Simulation summary

We ran r2SCAN on a 2D sheet of palladium selenite and found that its electron affinity (EA) is 4.07 eV. When a 2D sheet of SbVC₂ (under an in-plane biaxial strain of +1.2%) is calculated with r2SCAN (remark: doubtful), the electron affinity (EA) is 5.34 eV. When a 2D sheet of BiSbSeTe₂ (under an in-plane biaxial strain of +4%) is calculated with rVV10 (remark: doubtful), the electron affinity (EA) is 5.28 eV. We ran r2SCAN on a 2D sheet of MoSSe (under an in-plane biaxial strain of +1%) (remark: doubtful) and found that its electron affinity (EA) is 4.74 eV. When a sheet of SnSeS (+0.75% biaxial strain in its plane) is calculated with r2SCAN+D3(BJ)-ATM, the electron affinity (EA) is 5.31 eV. We ran PBE on a 2D sheet of platinum ditelluride (uniaxial ε = +1.5% along the shortest lattice translation) and found that its electron affinity (EA) is 4.08 eV. When a 2D sheet of W₂MoS₅Se (uniaxial ε = +0.5% along the shortest lattice translation) is calculated with PBEsol (remark: doubtful), the electron affinity (EA) is 4.09 eV. When a 2D sheet of gold(I) bromide (in-plane uniaxial ε = +6%, ⊥ shortest lattice translation) is calculated with LDA, the electron affinity (EA) is 3.43 eV. We ran LDA on a 2D sheet of ordered Cd₀.₅Hg₀.₅Br₂ (at the lattice parameters of CdHgCl₄) and found that its electron affinity (EA) is 4.61 eV. When a 2D sheet of ordered Hf₀.₅Zr₀.₅S₂ (under an in-plane biaxial strain of +1%) is calculated with LDA, the electron affinity (EA) is 5.46 eV. When a 2D sheet of InSbSe₂Te is calculated with HSE06 (remark: doubtful), the electron affinity (EA) is 4.48 eV. We ran r2SCAN on a sheet of Ti2Se3S and found that its electron affinity (EA) is 5.70 eV. We ran r2SCAN on a sheet of WMoSe4 and found that its electron affinity (EA) is 3.91 eV. We ran HSE03 on a sheet of Cr4S3OBr4 (+2% biaxial strain in its plane) (remark: doubtful: the step to a band edge, which was taken from another method's bands, may not hold here) and found that its electron affinity (EA) is 5.26 eV. We ran HSE06 on a 2D sheet of hafnium disulfide and found that its electron affinity (EA) is 4.88 eV. When a 2D sheet of ordered NbMo₀.₅W₀.₅S₄ is calculated with LDA, the electron affinity (EA) is 6.12 eV. When a 2D sheet of ordered PbS₀.₅Se₀.₅ is calculated with PBEsol (remark: doubtful), the electron affinity (EA) is 3.15 eV. When a 2D sheet of GeSc₂Se₄ (under an in-plane biaxial strain of +1.5%) is calculated with r2SCAN+rVV10 (remark: doubtful), the electron affinity (EA) is 4.94 eV. We ran PBE+D3(BJ) on a 2D sheet of ordered In₀.₅Ga₀.₅Se (remark: doubtful) and found that its electron affinity (EA) is 4.33 eV. When a 2D sheet of GeBi₂Te₄ (ε = +2% along the shortest lattice translation, zero transverse strain) is calculated with PBEsol (remark: doubtful), the electron affinity (EA) is 4.53 eV. When a 2D sheet of ordered HfPtSe₁.₅S₂.₅ (under an in-plane biaxial strain of +3%) is calculated with AM05, the electron affinity (EA) is 4.64 eV. When a sheet of BiSb3Se6 (+0.75% biaxial strain in its plane) is calculated with PBEsol, the electron affinity (EA) is 5.09 eV. We ran r2SCAN on a 2D sheet of VCrCl₆ and found that its electron affinity (EA) is 5.81 eV. When a 2D sheet of In₃Al₂GaS₆ is calculated with PBEsol (remark: doubtful), the electron affinity (EA) is 4.60 eV. We ran HSE06@PBE on a 2D sheet of ordered In₀.₅Ga₀.₅S₀.₅Se₀.₅ (remark: doubtful) and found that its electron affinity (EA) is 3.59 eV. When a sheet of GeSe (on the lattice of GeS) is calculated with rev-vdW-DF2, the electron affinity (EA) is 3.68 eV. We ran HSE06 on a 2D sheet of ScAsSe₂Te (remark: doubtful) and found that its electron affinity (EA) is 4.92 eV. When a 2D sheet of ordered Hf₀.₅Zr₀.₅SSe (under an in-plane biaxial strain of +3%) is calculated with PBEsol, the electron affinity (EA) is 5.24 eV. We ran PBE on a 2D sheet of platinum disulfide and found that its electron affinity (EA) is 4.70 eV. We ran PBE on a 2D sheet of nickel(II) bromide (uniaxially strained in-plane by +2%, normal to a shortest lattice vector, remaining dimensions unchanged) and found that its electron affinity (EA) is 5.01 eV. We ran PBEsol on a 2D sheet of WSeTe (remark: doubtful) and found that its electron affinity (EA) is 3.19 eV. When a sheet of HfSSe is calculated with PW91, the electron affinity (EA) is 5.00 eV.